Ga2Al5P7 in Imm2, #44; PET-OMat-S (machine-learned potential); enthalpy of formation: -0.57 eV atom⁻¹
Sn5GeAs6 in Cm, #8; MACE-MPA-0+D3(BJ) (machine-learned potential); enthalpy of formation: -0.02 eV atom⁻¹
CaCd2Zn2Te5 in R3m, #160; GGA-PBEsol; enthalpy of formation: -0.53 eV atom⁻¹
La3ZnCd in Cmcm, #63; SOGGA; enthalpy of formation: -0.20 eV atom⁻¹
BeAg2SnTeSe3 in P1, #1; r2SCAN+D3(BJ); enthalpy of formation: -0.37 eV atom⁻¹
TiNiCuIn in F-43m, #216; r²SCAN; enthalpy of formation: -0.28 eV atom⁻¹
Zn2Cd2SSeTe2 in Fmm2, #42; GGA-PBEsol; enthalpy of formation: -0.49 eV atom⁻¹
RbGeSbI6 in P312, #149; vdW-DF2 (remark: doubtful: it relaxed to a cell whose proportions differ from the given one's by over 8%); enthalpy of formation: -1.10 eV atom⁻¹
YMgPd6 in P4/mmm, #123; HSE (remark: doubtful: it includes the strain energy of another functional's geometry); enthalpy of formation: -0.82 eV atom⁻¹
BaRuAs in P4/nmm, #129; r2SCAN+SOC; enthalpy of formation: -0.78 eV atom⁻¹
LuGeS in P4/nmm, #129; r²SCAN; enthalpy of formation: -1.45 eV atom⁻¹
L1₂-ordered Pd3Ag; MACE-MPA-0 (machine-learned potential); enthalpy of formation: -0.03 eV atom⁻¹